First-principles data

Crystal & Method & E − E_fluorite [meV/atom] \\
\hline
rutile hafnium(IV) oxide & PBEsol & -19.10 \\